gas-phase reaction Hf(OMe)3(SH) → Hf(OMe)3 + SH | a collision-limit estimate on CCSD(T)//PBE0-D3(BJ) (remark: not checked against measurements) | upper-limit estimate of log10(k_∞ / s⁻¹) at T = 200 °C: -25.7 | upper-limit estimate of log10(k_∞ / s⁻¹) at T = 300 °C: -18.0 | upper-limit estimate of log10(k_∞ / s⁻¹) at T = 400 °C: -12.6
amorphous Ga-Zn oxide (Ga:Zn = 2:1), O atom (bonded to 2 Ga and 1 Zn; 3.64 Å from the defect) at interstitial H (charge -1; as a hydroxyl; nearest metals Zn at 2.3 Å, Ga at 2.4 Å, Zn at 2.9 Å, Ga at 2.9 Å and Ga at 3.1 Å) | HSE06 on r²SCAN geometries (remark: such values missed their lab check; a learned potential made the glass; metals trap two of the electrons; includes a lasting rearrangement of the glass) | oxygen-17 quadrupolar coupling C_Q: 5.65 MHz
a single Co adatom on Ti(0001) under 1.5% of biaxial compression | RPBE (remark: the same calculation in r2SCAN+rVV10 missed its lab check on metal adatoms; functionals disagree on its spin) | energy change on adsorbing an isolated atom on the surface (negative if bound): -4.351 eV
hydroxylated α-Al2O3(0001), with 15.3 bridging OH per nm², reaction O-H* + Ti(OEt)4 → O-Ti(OEt)3* + EtOH (first ligand exchange), 1.37 nm² cell | r²SCAN+rVV10 (remark: this method missed its lab check on barriers) | transition-state energy above the adsorbed reactants: 0.42 eV | relative energy of the TS (separated reactants = 0): -1.23 eV | reverse barrier from the adsorbed products: 0.63 eV | effective activation barrier E_eff (maximum height of any state above any preceding state, desorption included): 0.94 eV
monoclinic ZrO2 (No. 14), aluminum–scandium defect pair (Al_Zr–Sc_Zr), charge -1, spin 1/2, about C1 symmetry, nucleus: Zr with 7 O at 2.05 to 2.30 Å, 4.76 Å from the atom with the most spin | PBEsol on HSE06 geometries (remark: this charge is never the stable one; the isotropic part lacks core polarization) | ⁹¹Zr anisotropic hyperfine coupling constant b (A∥ = a + 2b): -0.56 MHz
diamond(111), with one H on each top C atom, after adsorbing 18.3 O per nm², 0.88 nm² cell | r²SCAN+rVV10 | no. of broken back bonds (whole cell): 0
aqueous [Ce(C6H5O7)(OH)(H2O)4], square antiprismatic, singlet, ligand bound by 1 alcohol O and 2 carboxyl O, protonated at carboxyl O; ligand, in any protonation state: citrate | B3LYP-D4/C-PCM with 12 explicit outer waters | mean bond length from Ce to the ligand's alcohol O: 2.179 angstrom | ⟨r(Ce–O_carboxyl)⟩: 2.400 angstrom | average Ce–O distance to the hydroxo ligands: 2.212 angstrom | average cerium–water bond length: 2.542 angstrom | number of H-bonds donated to outer-shell waters: 7 | number of hydrogen bonds accepted from outer-sphere water molecules: 8
single-layer TiOBr2 with the NbOI2-type structure, in a form with the cell's two metals shifted opposite ways, on the polar form's lattice | LDA (remark: not checked against measurements) | energy change on going from the polar form to this one: 4.68 meV per 8-atom cell
hexagonal La2O3, hafnium–yttrium defect pair (Hf_La–Y_La), in its lowest form at each charge | DD-r²SCAN (remark: not checked against measurements) | V_rel (q = +1, E_F = VBM): -10.5 Å³ | ΔV_rel (q = +1, E_F = E_C): -10.0 Å³ | linear strain dependence of the formation energy under in-plane biaxial tension on (001), defect charge +1, Fermi level pinned at the valence band edge: 238 meV/% | minimum ∂E_form/∂ε over orientations, uniaxial tension along [100] with lateral relaxation, charge state +1, Fermi level at E_v: 42 meV/% | formation energy change per unit tensile strain under [100] uniaxial stress, highest value over orientations, q = +1, E_F at the valence band maximum: 51 meV/%
0.25 ML O(hcp)/Ru(0001)-(2×2), surface Ru atom (bonded to O and 9 Ru, and to 2 C and Co of the adsorbate; 1.0 Å below the adsorbate-free surface's top heavy atom; one of 3 alike) beside intact adsorbed Co(CO)3(NO), coverage 0.99 per nm² | r²SCAN+rVV10 | bond length d(Ru-O): 2.05 angstrom | d_min(Ru–Ru): 2.72 angstrom | largest bond length d(Ru–Ru): 2.79 angstrom | d(Ru–C_ads): 2.17 angstrom | d(Ru–Co_ads): 2.60 angstrom
monoclinic HfO2 (P21/c), Ca on Hf's site next to Sn on Hf's site, charge -1, spin 1/2, about C1 symmetry, nucleus: O with 3 Hf at 2.05 to 2.13 Å, 4.93 Å from the atom with the most spin | r²SCAN on HSE06 geometries (remark: this charge is never the stable one; the sign means little, as η is near 1) | quadrupolar coupling constant χ of oxygen-17: -0.53 MHz
beta-Ga2O3 (C2/m), C on O's site, charge -1, spin 1/2, on the O site with 3 Ga at a mean 1.87 Å, about Cs symmetry, nucleus: C with 3 Ga at 1.87 to 1.90 Å, part of the defect and with the most spin | HSE06 | A_iso(¹³C): 81.7 MHz | dipolar ¹³C hyperfine coupling constant T (A∥ = a_iso + 2T): 69.4 MHz | site spin magnetisation (Voronoi-cell integration): 0.808 electrons | net s-electron spin within the atom's projector augmented-wave sphere: 0.025 electrons | net p-electron spin within the atom's projector augmented-wave sphere: 0.392 electrons
clean W(110), band of the antisymmetric C-H stretch of CH3 bonded to C (the lower in wavenumber of 2 such; 2 modes per cell) at the reacting site after the step Ru(dmbd)(CO)3 → Ru(dmbd)(CO)2* + CO* (dmbd = 2,3-dimethylbutadiene), 1.1 nm² cell | rev-vdW-DF2 (remark: not checked against measurements; the product may have lower forms) | integrated IR absorption intensity per cell, polarised along the surface normal: 11 km/mol
a bilayer of HfSSe (S-Hf-Se from the bottom) on SnS2 sliding from AbC AcB to AbC BaC stacking, sites lettered from the bottom, anions in capitals, strained to a common lattice | LDA (remark: not checked against measurements; the LDA lacks long-range dispersion) | E_b in AbC BaC stacking: 11.34 meV/Å^2
one lead atom on free-standing monolayer 1H-MoSe2 with oxygen in place of one selenium of the upper face | RPBE on r²SCAN+rVV10 geometries (remark: not checked against measurements; assumes that the spin changes freely) | E_a for penetration of the sheet from above, from the landing site: 5.25 eV | bottom-to-top penetration barrier (E_b) from the as-landed adsorbed state: 5.17 eV
aqueous cleavage of the Si-Si bond of SiH3-SiH3 (a cluster model of silicon) by F⁻, 1 further explicit water, etchant at 1 mol/L, associative path | DLPNO-CCSD(T)/CBS//B3LYP-D4 plus ωB97M-V/SMD solvation (remark: this method missed its lab check; no saddle was found, so a constrained structure stands in for it; with so few waters the separated reactants lie too high, so the etchant seems too reactive) | Gibbs energy of the third activated complex (Si-O bond forming) minus the summed Gibbs energies of the individual reactants at 25 °C: 48.9 kJ mol⁻¹
La on Si's site near the interface of SiO2 on Si3N4, 1.8 Å into the amorphous SiO2 from interface 2, at a site bonded to 1 N + 3 O | HSE06 (remark: one site in one model; this method missed its lab check) | vertical CTL (0 → -1) referenced to the VBM of a-Si3N4: 1.44 eV | structural relaxation energy after vertical charging, q = 0 to q = -1: 1.02 eV | mass-weighted distortion ΔQ (0/-1): 2.3 amu^½ Å
chlorine-doped 2H-MoS2 (P63/mmc) at a doping level of 5.8×10²⁰ atoms/cm³ (1.56% S-site substitution), bulk layered crystal, periodic array of neutral dopants, at the undoped r2SCAN+rVV10 lattice, site symmetry m, no spin-orbit coupling | TASK on r²SCAN+rVV10 geometries (remark: not checked against measurements; another form is close in energy, and other methods may prefer it) | Cl contribution to the conduction band minimum: 0.9 % | minority-spin CBM minus majority-spin CBM: -0.004 eV
BN, recoiling B atom, hexagonal BN structure, bonded to 3 N, 192-atom cell at 0 K, at r2SCAN+rVV10's lattice, kicked along [-1 0.31 0.69 0.57], 47° from pointing at a bonded neighbour, on a line that passes 0.8 Å from the N atom 4.0 Å ahead | r²SCAN molecular dynamics | maximum kinetic energy of any atom other than the PKA at a recoil energy of 27.1 eV: 2.6 eV | maximum kinetic energy of any atom other than the PKA at a recoil energy of 29.7 eV: 3.4 eV | maximum kinetic energy of any atom other than the PKA at a recoil energy of 35.7 eV: 8.2 eV | maximum kinetic energy of any atom other than the PKA at a recoil energy of 39.1 eV: 11.9 eV | maximum kinetic energy of any atom other than the PKA at a recoil energy of 42.8 eV: 15.8 eV
CuAu-I ordered InGaAs2, hydrogen–hydrogen defect pair (H_i–H_i), In and Ga in alternate (001) planes (the real alloy is mostly random), charge 0, Cs symmetry, atom: one of the defect's two H, with 1 H as neighbours | r2SCAN | highest local vibrational mode (LVM) frequency with only this atom allowed to move: 3001 cm^-1 | second-highest vibrational wavenumber from the single-atom partial Hessian (all other atoms frozen): 440 cm^-1 | ν̃_E (softest axis, all other atoms fixed): 426 cm^-1
amorphous In-Ga-Zn-O (In:Ga:Zn = 2:1:2), O atom (bonded to 4 In; to 3 In without the defect; 3.16 Å from the defect) at an O vacancy with one H 2.9 Å away (charge -1; as H on metal; the missing O was bonded to 2 Ga and 1 Zn; the metals nearest to the vacant site are In at 2.1 Å, In at 2.1 Å, Zn at 2.2 Å, Zn at 3.3 Å and Ga at 3.4 Å) | r2SCAN (remark: such values missed their lab check; a learned potential made the glass; it may ionize in a larger cell; metals trap two of the electrons, and in HSE06 such forms are almost never as stable as charge +1; includes a lasting rearrangement of the glass) | oxygen-17 quadrupolar coupling C_Q: 3.00 MHz | asymmetry η_Q of the quadrupole coupling tensor: 0.32
zinc-blende GaP (F-43m), Zn on Ga's site next to a vacancy of P, charge +1, spin 1/2, about C3v symmetry, nucleus: Ga with 4 P at 2.36 to 2.39 Å, 3.68 Å from the atom with the most spin, mean of 6 alike | DD-PBE0 on HSE06 geometries (remark: this charge is never the stable one; the isotropic part lacks core polarization) | Fermi contact term for ⁶⁹Ga: 31.5 MHz | anisotropic part (A∥ − a_iso)/2 of the ⁶⁹Ga hyperfine interaction: 1.75 MHz
interstitial Zn atom in OSG (SiCOH) with two methyl groups per three Si atoms, charge 0, mean over cells | r2SCAN (remark: the glass is a bond-switching model) | Bader charge of Zn at the highest-energy point of the migration path: 0.30 e | saddle-point strain energy of the amorphous network during migration: 2.09 eV
short-circuited stack of SrO-terminated SrRuO3(001) bottom electrode, tetragonal P4mm PbTiO3 (001) film and Pt(001) top electrode, 17 cation planes thick, ending in TiO2, cubic perovskite SrRuO3 and fcc Pt strained to fit the film, abrupt single-domain model, polarized away from the top interface, reached by spontaneous reversal from the opposite polarity | r²SCAN+rVV10 (remark: the same calculation in HSE06 missed its lab check; carriers spilled into the film in r2SCAN+rVV10, so barriers and fields reflect a pinned band edge, not the interface) | electron barrier height for polarization directed away from the interface: 0.74 eV | n-type Schottky barrier with polarisation pointing towards the interface: -0.32 eV | hole injection barrier at the electrode from which the polarization points away: 1.25 eV | hole barrier Φ_h at the interface with positive bound polarization charge: 2.31 eV